First-principles data

A Zn atom (bonded to 4 O; 2.54 Å from the defect) at interstitial H (charge -1; as a hydroxyl; nearest metals Zn at 2.5 Å, Zn at 2.5 Å, Zn at 2.7 Å, Zn at 3.2 Å and Zn at 3.6 Å) in InGaZnO4 in a low-density amorphous state at 5.53 g/cm³ was studied in HSE06 on r2SCAN geometries (remark: such values missed their lab check; a learned potential made the glass; it may ionize in a larger cell; metals trap two of the electrons, and in HSE06 such forms are almost never as stable as charge +1; includes a lasting rearrangement of the glass), where its ⁶⁷Zn NMR quadrupolar coupling parameter C_Q equals 23.0 MHz.